First-principles data

Formula, Space group, Case, Method, Result
γ′-AlNi3, #221, "substitutional Sb impurity at the Al site (SbAl), 1-in-8 replacement", optB88-vdW, density of states N(E) averaged over approximately EF ± 0.4 eV 0.924 states/eV per atom; maximum site-projected spin moment 0.211 μB
GaRh3La2Si4, #115, "neutral missing Rh atom (VRh) (5-fold site), 30 atoms per supercell", HSE12s, density of states N(E) averaged over approximately EF ± 0.4 eV 0.382 states/eV per atom
Ni4CaSi6, #121, "substitutional Zn impurity at the Si site (ZnSi) (8-fold site), 1-in-18 replacement", r²SCAN+SOC, density of states N(E) averaged over approximately EF ± 0.4 eV 0.336 states/eV per atom
Al6CoRh2Ru3, #12, "substitutional Pt impurity at the Ru site (PtRu) (site 1 of 2), 1-in-6 replacement", DFT-PBEsol, density of states N(E) averaged over approximately EF ± 0.4 eV 0.291 states/eV per atom
AgMg2GeTe4, #121, "neutral native Mg interstitial (Mg_{i}), 32 atoms per supercell", DFT-r2SCAN, density of states N(E) averaged over approximately EF ± 0.4 eV 0.161 states/eV per atom
AuPd2Pt9, #123, "neutral missing Pt atom (VPt) (site 2 of 4), 24 atoms per supercell", DFT (LDA), density of states N(E) averaged over approximately EF ± 0.4 eV 1.414 states/eV per atom
Sr3Zn2Ga, P-3m1, -, DFT-r2SCAN, density of states N(E) averaged over approximately EF ± 0.4 eV 0.620 states/eV per atom
TiWRh3Co3, P-4m2, -, TM, density of states N(E) averaged over approximately EF ± 0.4 eV 0.778 states/eV per atom
alpha-MoB2, -, -, BEEF-vdW, density of states N(E) averaged over approximately EF ± 0.4 eV 0.507 states/eV per atom
Mg2Ir5AlB2, P4/mbm, "neutral Ir vacancy (14-fold site), 40-atom cell", DFT-HSE06, density of states N(E) averaged over approximately EF ± 0.4 eV 0.191 states/eV per atom
In6Zr5Hf, #71, "substitutional Ta impurity at the Zr site (TaZr) (site 3 of 3), 1-in-15 replacement", r²SCAN+SOC, density of states N(E) averaged over approximately EF ± 0.4 eV 0.579 states/eV per atom
CoHfSi, #62, "substitutional W impurity at the Hf site (WHf), 25% W-doped", AM05, density of states N(E) averaged over approximately EF ± 0.4 eV 0.603 states/eV per atom